DFT results

Compound; Symmetry; System; Functional; Result; experimental value
Ca2Ag2SiO5; #5; non-spin-polarized; r2SCAN meta-GGA; calculated Eg^dir 0.60 eV; -
YHfGe2N5; #187; -; r2SCAN meta-GGA; mean atomic volume 13.5 Å³/atom; -
AgZrO3; #7; -; r2SCAN meta-GGA; "ρ_calc 6.42 g cm⁻³; energy above the lowest-energy combination of other phases 47 meV atom⁻¹; atomization energy per atom 5.68 eV per atom; DOS(EF) 0.14 per eV per atom"; -
Cu2AuSn; #59; -; r2SCAN meta-GGA; "elastic shear modulus 29 GPa; Young's modulus (Y) 79 GPa"; -
(1-10)-oriented CdBr2Cl3 surface; #2; -; r2SCAN+rVV10; surface energy σ 0.20 J m⁻²; -
FeOsO4; P2/c; -; r2SCAN meta-GGA; K0 177 GPa; -
(211)-oriented LuCoC surface; #123; -; r2SCAN meta-GGA; surface energy σ 2.01 J m⁻²; -
MoF3; Pm-3m; -; r2SCAN+U; K0 102 GPa; -
LiBr; #194; -; the RPA on a second structure type (on r2SCAN's orbitals); ΔE_RPA (rock salt − this phase) -9 meV atom⁻¹; -
Ga5Al3As8; #81; -; r2SCAN meta-GGA; mean atomic volume 22.8 Å³/atom; -
ZnNiCr4Te8; #216; -; r2SCAN meta-GGA; formation enthalpy -0.42 eV per atom; -
gamma-Mg2GeO4; -; -; r2SCAN meta-GGA; "elastic shear modulus 109 GPa; Young's modulus (Y) 272 GPa"; shear modulus 110 GPa (spinel, single crystal, 298 K)